DFT results

## Ga vacancy near the HfO2/GaN(0001) interface, GaN (000-1) N-face against HfO2, interface 2, 1.6 Å into GaN, site bonded to 4 N
HSE06 results
remark: one site in one model; a metastable level; includes a wider rearrangement of the stack; not converged with the cell's size; this method missed its lab check; includes rebonding
defect transition level above the valence band of GaN for charge +3 → +2, without lattice relaxation after the transition: 2.28 eV
lattice relaxation energy following the vertical +3 → +2 transition: 1.38 eV
defect transition level above the valence band of GaN for charge +2 → +3, without lattice relaxation after the transition: 0.15 eV
lattice relaxation energy following the vertical +2 → +3 transition: 0.75 eV
mass-weighted displacement ΔQ between charge states +3 and +2: 4.8 amu^½ Å

## gallium vacancy in the vicinity of the interface between a pseudomorphic Al0.25Ga0.75N layer and GaN(0001), 1.6 Å deep on the Al0.25Ga0.75N side of interface 1 with Ga-polar (0001) GaN, 4 N neighbours
HSE06 results
remark: one site in one model; a metastable level; the defect moves or rebonds away from this site; a broken-symmetry spin state; this method missed its lab check; includes rebonding
defect transition level above the valence band of GaN for charge +2 → +1, without lattice relaxation after the transition: 2.51 eV
lattice relaxation energy following the vertical +2 → +1 transition: 1.66 eV
mass-weighted displacement ΔQ between charge states +2 and +1: 10.9 amu^½ Å

## a Ga vacancy near the interface of pseudomorphic Al0.5Ga0.5N on GaN(0001), 3.5 Å into the Al0.5Ga0.5N from interface 2, the N face, (000-1), of GaN against Al0.5Ga0.5N, at a site bonded to 4 N
HSE06 results
remark: one site in one model; a metastable level; the defect moves or rebonds away from this site; this method missed its lab check; includes rebonding
defect transition level above the valence band of GaN for charge +3 → +2, without lattice relaxation after the transition: 1.97 eV
lattice relaxation energy following the vertical +3 → +2 transition: 1.11 eV
defect transition level above the valence band of GaN for charge +2 → +3, without lattice relaxation after the transition: -0.40 eV
lattice relaxation energy following the vertical +2 → +3 transition: 1.26 eV
mass-weighted displacement ΔQ between charge states +3 and +2: 4.2 amu^½ Å